Computed values

Crystal & Symmetry & System & Functional & Result \\
\hline
LiRuO3 & R-3c & (11-20) surface, 7.6 Å film & r2SCAN meta-GGA & average nearest-neighbor distance ⟨dNN⟩ 1.838 Å; separation of the film's two opposite outermost atomic planes 7.493 Å; shortest nearest-neighbor distance 1.713 Å \\
intermetallic Ir8Rh & No. 139 & (1 0 0) facet, slab thickness = 16.2 Å & r2SCAN meta-GGA & average nearest-neighbor distance ⟨dNN⟩ 2.648 Å; separation of the film's two opposite outermost atomic planes 14.66 Å; shortest nearest-neighbor distance 2.592 Å \\
Al2BP2As & No. 156 & (11-20) facet, slab thickness = 5.5 Å & r2SCAN meta-GGA & average nearest-neighbor distance ⟨dNN⟩ 2.155 Å; separation of the film's two opposite outermost atomic planes 4.280 Å; shortest nearest-neighbor distance 1.905 Å \\
MgSn2O3 (magnesium tin oxide) & No. 59 & 2D form, 1-layer slab & HSE06+D3 & average nearest-neighbor distance ⟨dNN⟩ 2.038 Å; distance between the outermost atomic planes 2.757 Å; unit cell dimension a 3.694 Å; b 11.51 Å \\
CsRbTe3 (cesium rubidium telluride) & No. 36 & (1 1 0) facet, slab thickness = 13.7 Å & HSE06 hybrid DFT & average nearest-neighbor distance ⟨dNN⟩ 3.156 Å; separation of the film's two opposite outermost atomic planes 12.89 Å; shortest nearest-neighbor distance 2.744 Å \\
intermetallic Ta2VMo3 & No. 123 & (1 0 1) facet, slab thickness = 6.0 Å & r2SCAN meta-GGA & average nearest-neighbor distance ⟨dNN⟩ 2.577 Å; separation of the film's two opposite outermost atomic planes 4.732 Å; shortest nearest-neighbor distance 2.476 Å \\
intermetallic BaMg2AuAg & No. 107 & (1 0 0) facet, slab thickness = 8.9 Å & r2SCAN meta-GGA & average nearest-neighbor distance ⟨dNN⟩ 2.882 Å; separation of the film's two opposite outermost atomic planes 6.772 Å; shortest nearest-neighbor distance 2.695 Å \\
AgAl3 & P4/nmm & (100) surface, 8.6 Å film & r2SCAN meta-GGA & average nearest-neighbor distance ⟨dNN⟩ 2.724 Å; separation of the film's two opposite outermost atomic planes 7.093 Å; shortest nearest-neighbor distance 2.691 Å \\